At the DFT-PBEsol level, Ti₃GeO₈ (Cm, no. 8) shows a directionally averaged hole effective mass (harmonic mean) of 2.122 m₀.